DFT results

orthorhombic Eu5Cd2Sb5O in Cmcm by r2SCAN+rVV10 -> magnetisation 1.09 T, spin polarisation at Fermi level 93 %
monoclinic CuZn2F6 in P2_1/c by r²SCAN -> magnetisation 0.11 T
Sc3Zr in P63/mmc by r²SCAN -> magnetisation 0.20 T, spin polarisation at Fermi level -45 %
tetragonal ScHf4TaGe4 in P4/m by r²SCAN -> magnetisation 0.046 T, spin polarisation at Fermi level 12 %
Eu3Re2O10 in C2/m by r²SCAN -> magnetisation 1.15 T, spin polarisation at Fermi level 100 %
cubic TaMnFeGa in F-43m by r²SCAN -> magnetisation 1.02 T, spin polarisation at Fermi level 27 %
NiPt12O16 in P-1 by r2SCAN+U -> magnetisation 0.068 T, spin polarisation at Fermi level -2 %
tetragonal Mn7InN2 in P4/mmm by r²SCAN -> magnetisation 0.23 T, spin polarisation at Fermi level -23 %
cubic NiPd3 in Pm-3m by r²SCAN -> magnetisation 0.42 T, spin polarisation at Fermi level -71 %
CoPa4O10 in I4/m by r2SCAN+U -> magnetisation 0.060 T, spin polarisation at Fermi level -99 %
rhombohedral TaMo2Se4S2 in R3m by r2SCAN+rVV10 -> magnetisation 0.037 T, spin polarisation at Fermi level -46 %
monoclinic Rh2Cu in C2/m by r²SCAN -> magnetisation 0.26 T, spin polarisation at Fermi level -2 %
monoclinic Y2ScGa2 in C2/m by r²SCAN -> magnetisation 0.10 T, spin polarisation at Fermi level 1 %
tetragonal VIr2Zn in P4/mmm by r²SCAN -> magnetisation 0.13 T, spin polarisation at Fermi level 19 %
orthorhombic Hf27P16 in Immm by r²SCAN -> magnetisation 0.012 T, spin polarisation at Fermi level 3 %
triclinic Tl6Fe3Br14 in P1 by r2SCAN+U+rVV10 -> magnetisation 0.062 T
SrCuTiSe3 in Cmcm by r²SCAN -> magnetisation 0.089 T
triclinic RbNa2MnI6 in P1 by r2SCAN+U+rVV10 -> magnetisation 0.12 T, spin polarisation at Fermi level 95 %
monoclinic Ac2MnN4 in P2_1/m by r²SCAN -> magnetisation 0.10 T, spin polarisation at Fermi level 100 %
orthorhombic CaY2 in Cmcm by r²SCAN -> magnetisation 0.16 T, spin polarisation at Fermi level -4 %
Tl2Cu(SO4)2·6H2O in P21/c by r²SCAN -> magnetisation 0.034 T
triclinic C18H20CuN2O4 in P-1 by r2SCAN+rVV10 -> magnetisation 0.030 T
tetragonal RaCe2Mn2O7 in I4/mmm by r2SCAN+U -> magnetisation 0.71 T, spin polarisation at Fermi level 100 %
K2MnF6 in P63mc by r2SCAN+U -> magnetisation 0.27 T